Simulation summary

When the (101) surface of PdNi2Al3 in P4/mmm (11.1 Å film) is calculated with optB86b-vdW (remark: doubtful: it includes the strain energy of another functional's geometry), the surface energy is 2.2 J/m². We ran PBEsol on the (10-10) surface of Sc3Rh2In3 in P-62m (12.8 Å film) and found that its surface energy is 1.6 J/m². When a Co1 Ir1 Ni2 Sc4(11-20) slab in R-3m, #166 (11.1 Å film) is calculated with r2SCAN+rVV10, the surface energy is 1.9 J/m². We ran r2SCAN on a Mn1 Mo2 V6(010) slab in C2/m, #12 (8.5 Å film) and found that its surface energy is 2.8 J/m². We ran PET-OMat-S (machine-learned potential) on an Al1 Pt4 Sc2 Si1(010) slab in Amm2, #38 (3.5 Å film) and found that its surface energy is 1.5 J/m². We ran LDA on the (100) surface of BaMgAu2Zn in I-4m2 (8.7 Å film) (remark: doubtful: it includes the strain energy of another functional's geometry) and found that its surface energy is 1.1 J/m². We ran r2SCAN+rVV10 on an Al2 C1 Nb3(001) slab in P4<sub>1</sub>32, #213 (8.8 Å film) and found that its surface energy is 3.0 J/m². We ran PBEsol on a Mo3 N2(10-11) slab in R-3c, #167 (6.2 Å film) and found that its surface energy is 2.3 J/m².